ferroelectric orthorhombic hafnium dioxide, Al-N pair (Al$_{Hf}$–N$_{O}$), charge +3, spin 1/2, on the O site with 3 Hf at a mean 2.10 Å, about C1 symmetry, nucleus: Hf with 7 O at 2.06 to 2.29 Å, 3.08 Å from the atom with the most spin | r²SCAN on HSE06 geometries (remark: the electron may be partly the host's own; the isotropic part lacks core polarization) | isotropic hyperfine coupling constant of ¹⁷⁷Hf 21.6 MHz | dipolar ¹⁷⁷Hf hyperfine coupling constant T (A∥ = a$_{iso}$ + 2T) 2.92 MHz
ordered Hf$_{0.5}$Zr$_{0.5}$O$_{2}$ (space group #7), C-Y pair (C$_{O}$–Y$_{Zr}$), polar orthorhombic phase, Hf and Zr in alternate (001) planes, charge +2, spin 1/2, on the O site with 2 Hf and 2 Zr at a mean 2.19 Å, about C1 symmetry, nucleus: Hf with 7 O at 2.03 to 2.27 Å, 3.23 Å from the atom with the most spin | DD-PBE0 on HSE06 geometries (remark: the isotropic part lacks core polarization) | isotropic hyperfine coupling constant of ¹⁷⁷Hf 30.3 MHz | dipolar ¹⁷⁷Hf hyperfine coupling constant T (A∥ = a$_{iso}$ + 2T) 1.93 MHz